Simulation summary

## 3C-germanium carbide
PBEsol+D3 results
compression modulus: 195 GPa

## Co in Fm-3m
PBE results
compression modulus: 206 GPa
experiment: bulk modulus = 187 GPa (fcc)

## yttrium orthoaluminate (YAlO3) in R-3c
r²SCAN results
remark: doubtful: the cell is unstable against strain in DFT
compression modulus: 212 GPa
experiment: YAlO3 (GdFeO3-type perovskite, Pnma): bulk modulus = 192 GPa (isothermal, from high-pressure compression)

## HgMg2S3 in P63mc
MACE-MPA-0 (machine-learned potential) results
compression modulus: 54 GPa

## SbIn2P3 in P-6m2
PET-OMAD-S (machine-learned potential) results
compression modulus: 74 GPa

## InScO3 in P3m1
PBE+D3(BJ) results
compression modulus: 105 GPa

## RuCo2Ni in P3m1
MACE-MPA-0 (machine-learned potential) results
compression modulus: 209 GPa

## Ir3Pt in Pm-3m, on the lattice of Ni3Pt
PBEsol results
compression modulus: 896 GPa

## ReSSe in P-3m1
vdW-DF-cx results
compression modulus: 56 GPa

## Fe7Co3Pd3Ni in P4mm
MACE-MPA-0 (machine-learned potential) results
compression modulus: 171 GPa

## β-silicon nitride, started as P63
non-SCC DFTB (tight binding) results
compression modulus: 315 GPa
experiment: bulk modulus = 220 GPa (β, ceramic, isotropic polycrystal)

## tungsten dioxide (WO2) in R3m
rev-vdW-DF2 results
compression modulus: 109 GPa

## Au2Cu3NiSn2 in Pm
MACE-MPA-0 (machine-learned potential) results
compression modulus: 108 GPa

## LaGe2TaO8 in I-4m2
MACE-MPA-0 (machine-learned potential) results
compression modulus: 170 GPa

## In2AlN3 in Immm, on the lattice of Sc2AlN3
PBEsol results
compression modulus: 290 GPa

## LiAsI4 in C2/m
PBE+D3(BJ) results
compression modulus: 17 GPa